DFT results

Q: What does DFT (r2SCAN) give for CeMg in P4/mmm?
A: The width of the hyperbolic frequency range is 0.00 eV and the absorptive part ε_2 of the interband dielectric function averaged from 800 to 2500 nm is 36.

Q: What does DFT (r2SCAN) give for tetragonal AlGaPd₂Sr in P4/nmm, no. 129?
A: The width of the hyperbolic frequency range is 0.00 eV and the absorptive part ε_2 of the interband dielectric function averaged from 800 to 2500 nm is 45.